First-principles data

bare cobalt(0001), reaction [C5H14NSi]* + HfCl4 → Cl* + [C5H14NSi]HfCl3* at a full inhibitor layer of (dimethylamino)trimethylsilane (bound by SiMe3(NMe2) → SiC5H14N* + ½ H2; 2.0 per nm²), supercell area of 1.47 nm² | optB88-vdW//r²SCAN+rVV10 (remark: not checked against measurements) | reaction energy (from the separated reactants to the adsorbed products): -1.98 eV
shorted BaTiO$_{3}$-based FeCAP (P4mm phase, (001) orientation) with Ir(001) electrodes, 17 cation planes thick, ending in BaO, fcc Ir strained to fit the film, abrupt single-domain model | r²SCAN+rVV10 (remark: not checked against measurements; carriers spilled into the film in r2SCAN+rVV10, so barriers and fields reflect a pinned band edge, not the interface) | out-of-plane zero-field polarization of the structure in the film's middle: 42.2 μC/cm² | electric displacement field in the film's middle: 43.9 μC/cm²
a-SiO$_{2}$ slab with a surface OH concentration of 4.1 per nm², reaction O-H* + SiH2Me2 → O-SiHMe2* + H2 (first ligand exchange), simulation cell of area 1.45 nm² | transition-state theory on HSE06-D3(BJ)//r²SCAN+rVV10 with a ωB97M-V cluster correction (remark: r2SCAN+rVV10 missed its lab check on barriers; one patch of a glass that a learned potential made) | log10 of the rate constant of crossing the barrier in s⁻¹ (from the adsorbed state, 300 °C): -2.7 | log10 of the rate constant of crossing the barrier in s⁻¹ (from the adsorbed state, 400 °C): -0.5
wurtzite AlN co-doped with Mg (25% of cation sites) and Mo (8.33% of cation sites), zero stress, single Al$_{32}$Mg$_{12}$Mo$_{4}$N$_{48}$ SQS, lowest-energy unconstrained switching path found, 48 f.u. reversed | DFT (LDA) (remark: not checked against measurements; may be too low) | switching barrier: 79.5 meV per formula unit
beta-Ga$_{2}$O$_{3}$, Cu substituting for Ga, charge +1, spin 3/2, on the Ga site with 6 O at a mean 2.00 Å, about Cs symmetry, nucleus: Cu with 6 O at 1.94 to 2.03 Å, part of the defect and with the most spin | r²SCAN on HSE06 geometries (remark: not checked against measurements) | quadrupole coupling eQVzz/h of ⁶³Cu: -8.23 MHz
Ti-site-substituted BaTiO$_{3}$ in the perovskite structure (1 Zr per 8 f.u.), space group R3m, zero stress, pseudocubic axes with a ≤ b ≤ c | DFT (LDA) (remark: not checked against measurements; the cell is polar, so this may be a frozen ferroelectric's response; includes local shifts around the defects) | ionic polarization from formal charges: 18.3 μC/cm²
CH$_{3}$N(CH$_{2}$)CH$_{2}$CN(CH)CH$_{3}$ on the mixed aluminum/cobalt-terminated CoAl (110) surface | RPBE//rev-vdW-DF2 (remark: the same calculation in rev-vdW-DF2 missed its lab check) | formation energy (against CH4(g), NH3(g) and H2(g)): 8.83 eV
bare TiN(100), bis(ethylbenzene)molybdenum adsorbed on a full inhibitor layer of trimethoxy(propyl)silane (bound by Si(nPr)(OMe)3 → SiC5H13O2* + CH3O*; 1.7 per nm²), less one molecule per cell,, 1.78 nm² cell, gas at 10 Pa | transition-state theory on rev-vdW-DF2//r²SCAN+rVV10 (remark: not checked against measurements; its electronic state is in doubt; with estimated vibrations) | log10 of the equilibrium fractional coverage by the intact molecule, ignoring reactions (250 °C): -7.6
intermetallic Mg$_{3}$Ir (#194), geometry optimized at the r²SCAN level | DFT-PBEsol | product ρλ of resistivity and mean free path (constant mean free path, along a): 16.4 ×10⁻¹⁶ Ω m² | product ρλ of resistivity and mean free path (constant mean free path, along c): 13.5 ×10⁻¹⁶ Ω m² | product ρλ of resistivity and mean free path (constant mean free path, from the conductivity's mean over directions): 15.3 ×10⁻¹⁶ Ω m²
bare ruthenium(0001), reaction Hf(NMe2)4 → C8H23HfN4* + H* (by C-H scission; Hf(NMe2)4 = tetrakis(dimethylamido)hafnium) at a full inhibitor layer of trimethylamine (bound by NMe3 → C3H8N* + ½ H2; 3.2 per nm²), supercell area of 1.57 nm² | r²SCAN+rVV10 (remark: not checked against measurements) | transition-state energy (relative to the separated reactants): 0.48 eV | activation barrier (from the adsorbed state): 1.29 eV | shift of the transition-state energy by the inhibitor (inhibited less uninhibited surface, each at its best site): 4.05 eV | reaction energy (from the separated reactants to the adsorbed products): -0.17 eV
Sc$_{80}$Al$_{20}$ in the amorphous state, generated by the melt-quench method, ionic motion neglected | LDA + Kubo-Greenwood on PBEsol geometries (remark: the same calculation in r2SCAN missed its lab check on glasses; a learned potential made the glass) | residual resistivity: 209 μΩ cm
D024 TiPt3 (P63/mmc), r2SCAN structure | HSE06 + Boltzmann transport with a constant mean free path (remark: not checked against measurements) | transverse orbital magnetoresistance Δρ/ρ (averaged over three axes, with field times mean free path at 100 T nm): 2.7 % | transverse orbital magnetoresistance Δρ/ρ (averaged over three axes, with field times mean free path at 1000 T nm): 110 % | longitudinal orbital magnetoresistance Δρ/ρ (averaged over three axes, with field times mean free path at 100 T nm): 0.42 % | longitudinal orbital magnetoresistance Δρ/ρ (averaged over three axes, with field times mean free path at 1000 T nm): 5.2 %
F at the coherent interface of Ir(111) with Ru(0001), one solute atom per 0.77 nm², matched at 1:1 surface cells, rotated by 0°, Ru strained by 0.5% and 0.5% | DFT (r2SCAN) (remark: this method missed its lab check; an idealized interface, with no sites tried inside the Ru; the conductor would break within itself first) | Rice-Wang change in the work of separation per solute atom (negative if embrittling) (solute on the Ru fracture surface): -4.60 eV | change in the work of separation per area (solute on the Ru fracture surface): -0.96 J/m²
amorphous phase of Si$_{3}$N$_{4}$, one Ar atom, most stable site in a single supercell, center 2.55 Å from the nearest unperturbed host atom, shortest guest–host distance d(Ar–N) = 2.68 Å, static | r²SCAN+rVV10 (remark: a learned potential made the glass) | Bader charge of Ar: -0.04 e | largest displacement of an atom of the glass: 0.13 Å | strain energy of the glass: 0.17 eV
near-interface hydrogen interstitial in a-HfO$_{2}$/ML-MoS$_{2}$, at a depth of 4.3 Å in amorphous HfO$_{2}$ from interface 1, bonded to 1 Hf + 1 O for q = +1 and to 2 Hf for q = -1 | r²SCAN+rVV10 (remark: one site in one model; shallow levels aren't counted) | stable charge across the gap of monolayer MoS2: 1 e
Al substituting for Si at the Σ11 (113)[1-10] symmetric tilt grain boundary in fluorite CoSi$_{2}$, 1.07 solutes per nm² of boundary | DFT (r2SCAN) (remark: not checked against measurements) | segregation energy from the same sort of site in bulk CoSi2 (negative if bound) (most stable site): -0.64 eV
amorphous In-Ga-Zn oxide (In:Ga:Zn = 1:3:2), Ga atom (neighbours O at 1.82, 1.83 and 1.90 Å; H at 1.63 Å; nearest metal In at 3.04 Å; 1.63 Å from the defect) at an O vacancy holding one H (charge 0; as H on metal; the missing O was bonded to 2 In and 1 Ga; nearest metals In at 1.7 Å, In at 2.0 Å, Ga at 2.2 Å, Zn at 3.4 Å and Zn at 3.5 Å) | HSE06 on r²SCAN geometries (remark: not checked against measurements; a learned potential made the glass; this method's Ga and In couplings were 30 to 70% too small in two measured radicals; the isotropic part lacks core polarization; this form is never the stable one in HSE06) | isotropic ⁶⁹Ga hyperfine coupling: 163 MHz | principal ⁶⁹Ga hyperfine value (smallest in size): 148 MHz | principal ⁶⁹Ga hyperfine value (middle in size): 150 MHz | principal ⁶⁹Ga hyperfine value (largest in size): 192 MHz
gas-phase dissociative ionization e⁻ + ZrMeCl2 → ZrMeCl⁺ + Cl + 2 e⁻ | CCSD(T)//ωB97X-D3(BJ) (remark: not checked against measurements) | thermochemical threshold energy at 0 K: 12.09 eV
Cl on O's site in amorphous In-Ga oxide (In:Ga = 2:1), at an O site originally bonded to Ga at 1.86 Å, Ga at 1.94 Å, In at 2.26 Å | DFT (r2SCAN) (remark: a learned potential made the glass; not checked against measurements; one site in one model; includes a lasting rearrangement of the glass) | transition level below conduction band (+1/-1): -1.49 eV
the Σ3 (552)/(112)[1-10] asymmetric tilt grain boundary in fcc Ir | DFT (r2SCAN) | radius of the largest interstitial hole, to the nearest nucleus: 2.08 Å
aqueous half-reaction [Cu(C4H5NO4)(H2O)3] + e⁻ ⇌ [Cu(C4H5NO4)(H2O)]⁻ + 2 H2O, ligand, in any protonation state: iminodiacetate | r²SCAN-D4/SMD//B3LYP-D4 with 12 explicit outer waters (remark: the method's mean absolute error on like measurements is 0.30 V) | standard reduction potential vs SHE: -0.49 V
amorphous HfO$_{2}$ surface bearing 6.7 OH groups per nm², reaction O-H* + HfI4 → O-HfI3* + HI at a full inhibitor layer of acetylacetone (enol) (bound by Hacac + OH* → C5H7O2* + H2O; 3.3 per nm²), less one molecule per cell,, 10 Pa gas pressure, 1.19 nm² cell | transition-state theory on optB88-vdW//r²SCAN+rVV10 (remark: not checked against measurements; an unconfirmed saddle; one patch of a glass that a learned potential made; the separated products may be too high; with estimated vibrations) | log10 of the net rate per site in s⁻¹, ignoring competing reactions (150 °C): -0.4 | log10 of the net rate per site in s⁻¹, ignoring competing reactions (250 °C): 0.3 | log10 of the net rate per site in s⁻¹, ignoring competing reactions (350 °C): 0.0
an isolated pair of neutral Tl atoms, lowest electronic state found, relative to the separate atoms | scalar-relativistic ωB97M-V (remark: not checked against measurements; lacks spin-orbit coupling, which matters here) | interaction energy (2 Å apart): 5.354 eV | interaction energy (2.2 Å apart): 1.684 eV | interaction energy (2.4 Å apart): 0.099 eV | interaction energy (2.6 Å apart): -0.523 eV
gas-phase dissociative electron attachment e⁻ + ZrCl(OMe)2 → Zr(OMe)2 + Cl⁻ | r²SCAN-D4//ωB97X-D3(BJ) (remark: not checked against measurements; a ground state's spin is unsure) | thermochemical threshold energy at 0 K: 1.96 eV
single Re adatom on suspended graphene containing a triple vacancy | HSE06+rVV10 on r²SCAN+rVV10 geometries (remark: not checked against measurements; leaving the opening costs more) | barrier to pass through the sheet from where it lands: 0.12 eV
wz-AlN with Hf and compensating vacancies on 6.25% and 2.08% of the cation lattice sites, respectively, zero pressure, one Al$_{44}$Hf$_{3}$N$_{48}$ SQS | r²SCAN+rVV10 | static permittivity perpendicular to c (at fixed strain): 8.25 | static permittivity along c (at fixed strain): 10.02
Cl elimination from adsorbed cyclo[CH(SiCl)CHCHCHCH] to adsorbed cyclo[CH(Si)CHCHCHCH] plus adsorbed Cl on the Si-terminated TaSi$_{2}$(10-12) surface | r²SCAN+rVV10//rev-vdW-DF2 (remark: not checked against measurements) | reaction energy (each species adsorbed separately): -0.53 eV
H⁻ production by DEA to gas-phase N$_{2}$H$_{4}$ with N$_{2}$H$_{3}$ as the neutral fragment, parent molecule: hydrazine | PBE0-D3(BJ)//ωB97X-D3(BJ) (remark: not checked against measurements) | thermochemical threshold energy at 0 K: 2.69 eV
InGaZnO$_{4}$ (amorphous), Zn atom (neighbours O at 1.85, 1.90 and 2.00 Å; nearest metal Zn at 3.00 Å; 2.04 Å from the defect) at an O vacancy (charge +2; the missing O was bonded to 1 Ga and 2 Zn; nearest metals Zn at 2.0 Å, Zn at 2.0 Å, Ga at 2.6 Å, Ga at 2.9 Å and In at 3.7 Å) | HSE06 ΔSCF on r²SCAN geometries (remark: not checked against measurements; a learned potential made the glass; includes a lasting rearrangement of the glass; without the cell's charged background, about 0.2 eV higher per unit of positive charge) | core-level Zn 2p binding-energy shift (relative to its element's mean in the defect-free film): 0.99 eV
2H-MoTe$_{2}$ (#194), Si interstitial | hybrid DFT (HSE06) | distance from the Si atom to its nearest neighbour, Mo (charge 0): 2.34 Å
intermetallic BaPd$_{2}$Bi$_{2}$ (#11), crystal structure from r2SCAN, cell edges b, a, c in order of increasing length | DFT-PBEsol (remark: without dispersion, so weakly bound layers or chains may lie too far apart) | product ρλ of resistivity and mean free path (constant mean free path, from the conductivity's mean over directions): 18.5 ×10⁻¹⁶ Ω m²
the gas-phase reaction Ir(allyl)(chd) → Ir(allyl) + chd, chd: 1,3-cyclohexadiene | PBE0-D3(BJ) (remark: not checked against measurements) | bond dissociation enthalpy at 298 K: 325.5 kJ/mol | reaction entropy at 298 K and 1 bar: 187 J/(mol K)